1. Ga4SnGeTe2 (I-42m, no. 121): HSE06 calculated smallest direct gap 0.84 eV
2. Na2GaAlSn4 (P21, no. 4): HSE06 calculated smallest direct gap 0.91 eV
3. Mg7MnO6(AsO4)2 (P3, no. 143): r²SCAN+U+rVV10 calculated smallest direct gap 2.88 eV
4. NaCdAs (Pbca, no. 61): HSEsol calculated smallest direct gap 0.06 eV, calculated density 5.31 g/cm3, decomposition energy (negative if stable) 31 meV atom⁻¹